HSE06+D3(BJ) gives Pt3SSe3Te2 (P3m1) (remark: doubtful: it relaxed to a cell whose proportions differ from the given one's by over 8%) a volume of 19.9 Å³/atom.
MACE-MPA-0+D3(BJ) (machine-learned potential) predicts that LaGa2Cu3O6 (C2/m) has a volume of 13.1 Å³/atom.
DFT (PBEsol) predicts that SnSi2Ge3 (P3m1) (-1.5% biaxial strain in the (0001) plane) has a volume of 23.1 Å³/atom.
hybrid DFT (HSE06) gives NiCo2SiGe (P-6m2) (at 3 GPa) a volume of 11.7 Å³/atom.
DFT (r2SCAN) predicts that Fr2Mn2Br5Cl (Amm2) (remark: not the ground state) has a volume of 33.7 Å³/atom.
DFT (PBEsol) predicts that NbVW (P3m1) has a volume of 15.4 Å³/atom.
HISS+SOC predicts that SrLaAg2Si2 (P-3m1) has a volume of 24.4 Å³/atom.
MS2 predicts that Al2BAs3 (P3m1) (+0.5% uniaxial strain along [0001]) has a volume of 19.9 Å³/atom.